Task: estimate the r2SCAN+rVV10 result for Ta(NMe2)5 adsorbed on β-Si3N4(0001) with 6.0 NH2 and 6.0 NH per nm² (non-dissociative adsorption, θ = 0.67 nm⁻²).
Answer: deformation energy of the substrate 0.01 eV, adsorbate preparation energy 0.02 eV, interaction term of the adsorption energy, with adsorbate and surface in their deformed geometries -0.75 eV and non-local dispersion part of the adsorption energy -0.55 eV

Q: What does DD-PBE0 on HSE06 geometries give for Sn on Ga's site next to interstitial F in InGaZnO4 (P2/m) (Ga and Zn ordered in rows, charge +1, spin 1/2, about Cs symmetry, nucleus: Zn with 4 O at 1.96 to 1.99 Å, 3.53 Å from the atom with the most spin, mean of 2 alike)?
A: The ⁶⁷Zn electric quadrupole coupling e²qQ/h is 7.91 MHz and the Voronoi spin population of the atom is 0.004 electrons.

Task: estimate the HSE06 ΔSCF on r2SCAN+rVV10 geometries result for an N atom (in F2N; bonded to 2 F, and to C of the surface) of reacted NF3 (split into CH3F2N (with CH3 from the slab, with no bond to the surface) and F (on Si)) on amorphous SiO2 with 4.1 Si-CH3 per nm² (coverage 0.69 per nm²) (remark: not checked against measurements; one small patch, and a learned potential made the glass; other products may be lower).
Answer: shift in N 1s core ionisation energy relative to nitrogen attached to 3 F in NF₃ gas -4.46 eV

Task: estimate the transition-state theory with Eckart tunneling on PW6B95-D3(BJ)//ωB97X-D3(BJ) result for the gas-phase reaction of Ir(CH₂CHCH₂)(CO)₃ with HCl giving the oxidative-addition product IrH(CH₂CHCH₂)Cl(CO)₃ (remark: the same calculation in ωB97M-V missed its lab check on rates; may be far slower at low pressure).
Answer: log10 of the high-pressure-limit rate constant (cm³ molecule⁻¹ s⁻¹) at 100 °C -26.9, log10 of the high-pressure-limit rate constant (cm³ molecule⁻¹ s⁻¹) at 200 °C -23.9, log10 of the high-pressure-limit rate constant (cm³ molecule⁻¹ s⁻¹) at 300 °C -21.9 and log10 of the high-pressure-limit rate constant (cm³ molecule⁻¹ s⁻¹) at 400 °C -20.5

Task: estimate the r2SCAN+rVV10 result for monoclinic HfO₂, space group P21/c, doped with lutetium (18.8% of cation sites) and containing 4.69% compensating oxygen vacancies (fully relaxed, single Hf₂₆Lu₆O₆₁ SQS) (remark: not checked against measurements).
Answer: shortest lattice parameter of the pseudocubic cell 5.154 Å, intermediate pseudocubic lattice constant 5.183 Å and longest edge of the pseudocubic cell 5.301 Å

Q: What does PBEsol ΔSCF on r2SCAN+rVV10 geometries give for a C atom (bonded to H, O and C) of intact adsorbed benzaldehyde on amorphous HfO2 with 6.7 OH per nm² (coverage 0.84 per nm²) (remark: not checked against measurements; one small patch, and a learned potential made the glass; less sure, as electrons probably drifted into a level that the hole pulls down)?
A: The core-level C 1s binding-energy shift (relative to C bonded to H, O and C in gaseous benzaldehyde) is -1.16 eV.

Q: What does rev-vdW-DF2//r2SCAN+rVV10 give for SiH₂Cl₂ adsorbed at the fluorinated (101̄0) face of wurtzite ZnO, 11.9 F per square nanometre (coverage 0.75 per nm², reacted: split into SiH2FCl (with F from the surface, unbound) and Cl (on Zn), 1 Si-Cl bond opened) (remark: not checked against measurements; the surface is metastable, as it has a lower form; other products may be lower)?
A: The reactive adsorption energy from the gas (negative if exothermic) is -1.27 eV.

Q: What does r2SCAN with half a core hole give for an O atom (of a hydroxyl; neighbours In at 2.22 Å (which has 5 O), In at 2.30 Å (6 O), In at 2.45 Å (6 O); H at 0.986 Å; 0.99 Å from the defect) at interstitial H (charge +1; as a hydroxyl; nearest metals In at 2.6 Å, Ga at 2.6 Å, In at 2.6 Å, Ga at 2.6 Å and In at 2.9 Å) in amorphous indium gallium zinc oxide with an atomic ratio of In:Ga:Zn = 2:1:1 (broadening width 1 eV, energies corrected to reproduce the experimental peak in ZnO) (remark: such values missed their lab check; a learned potential made the glass; includes a lasting rearrangement of the glass)?
A: The oxygen K-edge photoabsorption onset (defined by σ reaching 0.25 Mb) is 533.10 eV, the normalized first moment of the O K-edge XAS spectrum over 528–548 eV is 539.51 eV, the O K-edge XAS peak position (1st of 2 peaks) is 534.9 eV and the energy position of oxygen K-edge XANES peak 2 of 2 is 539.6 eV.

Q: What does ωB97M-V//ωB97X-D3(BJ) give for electron-impact polar dissociation of BiBr gas to Br⁻ + Bi⁺ (remark: not checked against measurements; an atom's spin-orbit lowering may be too small)?
A: The thermochemical onset at 0 K is 6.59 eV.

Q: What does r2SCAN on r2SCAN+rVV10 geometries give for the reaction Si-O + HBr → Si-Br + H-O of one molecule with one Si-O bond in amorphous organosilica (SiCOH) with a quarter of its siloxane linkages replaced by Si-CH₂-Si (represented by Si₃₂C₁₆O₄₈H₃₂) (one bond chosen for a low TS, 1.63 Å long, coordination 3 O + 1 C at the attacked Si and 2 Si at the leaving O, angle at that O 130°) (remark: the same calculation in r2SCAN+rVV10 missed its lab check on reaction energies; the glass is a bond-switching model; the attacked bond doesn't fully break)?
A: The reaction energy relative to the gas-phase molecule and the pristine glass (negative = exothermic) is 0.87 eV.

Q: What does ωB97M-V//ωB97X-D3(BJ) give for the gas-phase dissociative electron attachment e⁻ + RhF(CO)2 → Rh(CO)2⁻ + F (remark: not checked against measurements)?
A: The thermochemical onset at 0 K is 2.57 eV.

Task: estimate the RPBE ΔSCF on r2SCAN+rVV10 geometries result for a Ga atom (bonded to C, and to 3 Cu of the surface) of intact adsorbed GaMe on bare Cu(111) (coverage 1.14 per nm²) (remark: not checked against measurements).
Answer: core-level Ga 2p3/2 binding-energy shift (relative to Ga bonded to C in gaseous GaMe, after adding the adsorbate-free surface's work function) -3.02 eV

Q: What does r²SCAN give for an O atom (bonded to 1 In, 1 Ga and 2 Zn; 2.34 Å from the defect) at an O vacancy holding two H (charge 0; as two H on metals; the missing O was bonded to 3 In and 1 Ga; nearest metals Ga at 1.8 Å, In at 2.3 Å, In at 2.7 Å, In at 2.7 Å and In at 3.4 Å) in amorphous indium gallium zinc oxide with an atomic ratio of In:Ga:Zn = 3:1:1 (remark: not checked against measurements; a learned potential made the glass; with the core hole its sign may differ)?
A: The initial-state oxygen 1s core-electron binding energy minus its mean value in the film without defects is -0.14 eV and the O 1s binding energy shift in the initial-state approximation, relative to the same atom without the defect is -0.13 eV.

Task: estimate the r2SCAN + spin-orbit coupling result for Lu₃TlC (Pm3̄m) (relaxed using the r2SCAN functional) (remark: its Fermi surface is small, so slight doping could change this greatly).
Answer: ρ₀λ figure of merit in the constant-mean-free-path approximation 350 ×10⁻¹⁶ Ω m²

Q: What does rev-vdW-DF2 give for Ga substitutional at the Mo site of freestanding single-layer 2H-MoS₂ (remark: such values missed their lab check)?
A: The transition level ε(1-/2-) measured from the VBM is 1.87 eV, the transition level ε(1-/2-) measured down from the CBM is -0.15 eV and the (-1/-2) charge transition level relative to the vacuum level is -4.29 eV.

Q: What does rev-vdW-DF2//r2SCAN+rVV10 give for the reaction H2S → SH* + H* (dissociative adsorption) on (2×1)-O/Mo(110) with 1/2 ML of O at 3-fold sites (A = 1.12 nm² per surface cell) (remark: r2SCAN+rVV10 missed its lab check on barriers)?
A: The activation energy from the adsorbed state is 0.21 eV, the ETS relative to separated reactants is -0.52 eV and the reverse reaction barrier is 0.68 eV.